{"formula": "CH2 substituting for N in freestanding monolayer h-BN", "xc": "hybrid DFT (HSE06)", "remark": "the same atoms are lower as another defect; such values missed their lab check", "donor level (+/0) above E_v [eV]": 2.58, "vacuum-referenced (+1/0) charge transition level [eV]": -3.99, "acceptor level (0/−) above E_v [eV]": 2.69, "vacuum-referenced (0/-1) charge transition level [eV]": -3.88}
{"formula": "gaseous (CF3CO)2O", "case": "name: trifluoroacetic anhydride", "xc": "G0W0@ωB97X-D3(BJ)//ωB97X-D3(BJ)", "E_B of occupied level 1 (numbered from the HOMO, degenerate levels grouped) [eV]": 12.3, "E_B of occupied level 2 (numbered from the HOMO, degenerate levels grouped) [eV]": 13.2, "E_B of occupied level 3 (numbered from the HOMO, degenerate levels grouped) [eV]": 13.7, "E_B of occupied level 4 (numbered from the HOMO, degenerate levels grouped) [eV]": 15.4, "E_B of occupied level 5 (numbered from the HOMO, degenerate levels grouped) [eV]": 15.9, "E_B of occupied level 6 (numbered from the HOMO, degenerate levels grouped) [eV]": 16.0}
{"formula": "reactant complex of the gas-phase oxygen transfer TaHCp2 + N2O → TaH(O)Cp2 + N2", "case": "triplet", "xc": "ωB97M-V//ωB97X-D3(BJ)", "remark": "not checked against measurements; strong spin-orbit coupling is left out", "H_rel (298 K, separated reactants as zero) [kJ mol⁻¹]": -36.2}
{"formula": "amorphous-phase Ga2O3", "case": "O atom (bonded to 3 Ga; 3.14 Å from the defect) at an O vacancy holding one H (charge +1; as H on metal; the missing O was bonded to 3 Ga; nearest metals Ga at 2.0 Å, Ga at 2.0 Å, Ga at 2.2 Å, Ga at 3.1 Å and Ga at 3.3 Å)", "xc": "HSE06 on r2SCAN geometries", "remark": "such values missed their lab check; a learned potential made the glass; the sign means little, as η is near 1", "C_Q(¹⁷O) [MHz]": 4.92}
{"formula": "magnesium oxide", "sg": "Fm-3m, #225", "case": "Pd(Mg), net spin 1 μB at charge -1 and 0 μB at charge -2", "xc": "DFT (r2SCAN)", "remark": "such values missed their lab check", "photoluminescence linewidth at 0 K for recombination of a valence-band hole with the defect in charge state -2 [eV]": 0.60}
{"formula": "amorphous In-Ga-Zn-O (In:Ga:Zn = 1:4:1)", "case": "O atom (of a hydroxyl; neighbours Zn at 1.99 Å (which has 4 O), Ga at 2.04 Å (5 O), Zn at 2.17 Å (4 O); H at 0.983 Å; 0.98 Å from the defect) at an O vacancy holding two H (charge +2; as one H on metal and a hydroxyl; the missing O was bonded to 1 In, 1 Ga and 1 Zn; nearest metals Ga at 2.1 Å, Zn at 2.2 Å, In at 2.7 Å, Ga at 2.8 Å and Zn at 3.1 Å)", "xc": "LAK ΔSCF on r2SCAN geometries", "remark": "a learned potential made the glass; without the cell's charged background, about 0.2 eV higher per unit of positive charge", "ΔE_B(O 1s) with respect to the pristine-film O average [eV]": 1.88}
{"formula": "Si2Cl6* → SiCl2SiCl3* + Cl* step on Si-terminated NbSi2(10-12) at a CH3O precoverage of 3.9 nm⁻²", "case": "1.53 nm² cell", "xc": "rev-vdW-DF2", "remark": "this method missed its lab check on clean surfaces' barriers; the layer rearranges into a higher form than its reference, and a lower one may exist; any barrier to entering the layer is left out", "transition-state energy referenced to the vapor-phase reactant [eV]": -0.19}
{"formula": "gas-phase addition reaction of OsO4 with N2H4 giving OsO3(NH2NH)(OH)", "xc": "transition-state theory with Eckart tunneling on PBE0-D3(BJ)//ωB97X-D3(BJ)", "remark": "not checked against measurements; part of the path wasn't followed, so the barrier may be higher; may be far slower at low pressure", "log₁₀[k_∞(100 °C)/(cm³ molec⁻¹ s⁻¹)]": -25.7, "log₁₀[k_∞(200 °C)/(cm³ molec⁻¹ s⁻¹)]": -23.2, "log₁₀[k_∞(300 °C)/(cm³ molec⁻¹ s⁻¹)]": -21.5, "log₁₀[k_∞(400 °C)/(cm³ molec⁻¹ s⁻¹)]": -20.3}